1. γ-P3N5: r²SCAN maximum Pockels coefficient r_max 2.65 pm/V, largest product of the cubed refractive index and the Pockels coefficient 26.1 pm/V, largest n³r divided by the dielectric constant along the field 3.03 pm/V
2. zinc indium gallium selenide ZnInGaSe4 (space group I-4): r²SCAN+rVV10 and r²SCAN maximum longitudinal piezoelectric stress coefficient 0.19 C/m2, maximum longitudinal piezoelectric coefficient d_33* 2.8 pC/N, largest piezoelectric shear constant d 5.2 pC/N, magnitude of the hydrostatic piezoelectric coefficient d_h 0.0 pC/N, maximum longitudinal piezoelectric voltage coefficient 31.2 mV m/N, maximum thickness-mode electromechanical coupling coefficient k_t² 0.4 %